Simulation summary

Calculations on [YCl₂(H₂O)₆]⁺ dissolved in water (spin singlet, dodecahedral coordination) with B3LYP-D4/C-PCM with no outer waters yield a largest harmonic wavenumber of 3838 1/cm.